α-cristobalite SiO2(101) surface with 4.9 single silanol groups per nm², surface O atom (bonded to 2 Si, and to Zr of the adsorbate; 1.3 Å below the adsorbate-free surface's top heavy atom) beside intact adsorbed ZrBr4, adsorption density 0.61 nm⁻²
functional: PBEsol ΔSCF on r2SCAN+rVV10 geometries
remark: its lab check passed, but had no case like this
core-level O 1s binding energy (from the vacuum level of the adsorbate-free surface, calibrated to one measured line): 538.76 eV
core-level O 1s binding-energy shift (relative to the substrate's own line): 0.82 eV